DFT results

| compound | case | functional | remark | result |
|---|---|---|---|---|
| reaction HfCp2* → Hf(Cp)* + (Cp)* on Si-terminated HfSi(210) (axes b < c < a) | - | RPBE//rev-vdW-DF2 | DFT didn't follow the whole path | activation energy from the adsorbed reactant 0.59 eV |
| bare Ru(0001) | band of the Si-H stretch of SiH bonded to three Ru (one mode per cell) at the reacting site after the step SiH3* → SiH2* + H* (earlier: SiH4 dissociates at its bond to H), 1.0 nm² cell | rev-vdW-DF2 | such values missed their lab check in r2SCAN+rVV10; other bonds also changed, which the equation doesn't show; the product may have lower forms | ν̃_harm 2088 cm-1 |
| the aqueous conversion of [Cd(SO4)2(H2O)4]²⁻ (octahedral, singlet, ligand bound by 2 sulfuryl O) to [Cd(SO4)2(H2O)3]²⁻ (octahedral, singlet, ligand bound by 3 sulfuryl O) | balanced by liquid water; ligand, in any protonation state: sulfate | LC-ωPBE-D3(BJ)/SMD//B3LYP-D4 with no outer waters | not checked against measurements | standard Gibbs energy change (ΔG°, 25 °C) 5.4 kJ mol⁻¹ |
| decomposition of adsorbed RhCl(CO) to adsorbed RhCl and adsorbed CO on the Rh(100) surface | - | optB88-vdW//rev-vdW-DF2 | the same calculation in rev-vdW-DF2 missed its lab check | activation energy from the adsorbed reactant 0.39 eV |